* trigonal MgSSeZn [No. 156], (11-20) face, 12.1 Å film: revPBE+D3(BJ) valence band maximum below the vacuum level 5.96 eV
* Ga3In3SSe2Te3, sheet: PBE (remark: doubtful) valence band maximum below the vacuum level 4.75 eV
* trigonal MgSe3Zn2 [No. 156], (11-20) face, 8.1 Å film: HSE06 valence band maximum below the vacuum level 6.49 eV
* orthorhombic GaN3Sc2 [No. 71], (0 1 0) face, 4.5 Å film: revPBE valence band maximum below the vacuum level 3.86 eV
* zinc-blende BP [F-43m], (110) surface, 9.6 Å film: HSE06@PBE valence band maximum below the vacuum level 6.02 eV
* HgTe, (110) film, about 7 Å thick, with Se for the outermost Te: PBE valence band maximum below the vacuum level 5.38 eV
* trigonal GaInSeTe [No. 156], sheet, 1 layer: PBE+D3(BJ) (remark: doubtful) valence band maximum below the vacuum level 5.87 eV
* rhombohedral Mg3O4Zn [No. 166], (11-20) face, 7.5 Å film: PBEsol valence band maximum below the vacuum level 4.66 eV
* rhombohedral BiSbSnTe4 [No. 160], sheet, 1 layer: rev-vdW-DF2 valence band maximum below the vacuum level 5.21 eV
* rhombohedral AlGaP2 [No. 160], (11-20) face, 7.7 Å film: HSE06@PBE valence band maximum below the vacuum level 6.01 eV
* HfSSe [P-3m1], sheet, 3 layers: PBE0@PBE valence band maximum below the vacuum level 6.51 eV
* trigonal AlBNSb [No. 156], (11-20) face, 6.8 Å film: r2SCAN valence band maximum below the vacuum level 4.51 eV